Simulation summary

YScSiO₅ (C2), F dopant on an O site (site 3 of 10), substituted fraction x = 1/20 by r²SCAN → substitution energy 2.22 eV
WZ aluminum arsenide, Be dopant on an Al site, substituted fraction x = 1/18 by r²SCAN → lattice constant a 3.987 Å, lattice constant c 6.557 Å, mean distance from the doped site to its 4 nearest neighbours 2.304 Å, change in volume per atom -1.367 %